Computed values

When the reaction O-SiH2(NMe2)* + NH3 → O-SiH2(NH2)* + HNMe2 (co-reactant's ligand exchange; following O-H* + SiH2(NMe2)2 → O-SiH2(NMe2)* + HNMe2; the grafted Si is bonded to one O of the surface) on OH-terminated α-cristobalite SiO2(101) with 4.9 OH nm⁻² as single silanols (cell area 1.63 nm²) is calculated with transition-state theory on HSE06-D3(BJ)//r2SCAN+rVV10 with a CCSD(T) cluster correction (remark: r2SCAN+rVV10 missed its lab check on barriers; a higher saddle may lie on the way), the base-10 logarithm of the forward reaction rate (s⁻¹ per vacant site) for the gaseous reactant at 1 Torr and 100 °C is -4.3, the base-10 logarithm of the forward reaction rate (s⁻¹ per vacant site) for the gaseous reactant at 1 Torr and 200 °C is -3.4, the base-10 logarithm of the forward reaction rate (s⁻¹ per vacant site) for the gaseous reactant at 1 Torr and 300 °C is -2.7, the base-10 logarithm of the forward reaction rate (s⁻¹ per vacant site) for the gaseous reactant at 1 Torr and 400 °C is -2.3, the log10 k for the surface reaction of the adsorbed reactant (k in s⁻¹, 100 °C) is -0.8 and the log10 k for the surface reaction of the adsorbed reactant (k in s⁻¹, 200 °C) is 1.6.
We ran transition-state theory on HSE06-D3(BJ)//r2SCAN+rVV10 with a CCSD(T) cluster correction on the etch step (*Si)3Si• + PF5(g) → (*Si)3SiF + PF4(g) (the dangling bond taking F from PF5) on Si(111), with one F on each top Si atom (1.15 nm² cell) (remark: this method missed its lab check on barriers; a structure isn't fully relaxed; semilocal DFT tends to lower or remove radicals' barriers) and found that its log10 of the rate per vacant site in s⁻¹ for barrier crossing from the gas phase, 1 Torr and 25 °C is -17.3, its log10 of the rate per vacant site in s⁻¹ for barrier crossing from the gas phase, 1 Torr and 250 °C is -9.3 and its log10 of the rate per vacant site in s⁻¹ for barrier crossing from the gas phase, 1 Torr and 600 °C is -4.7.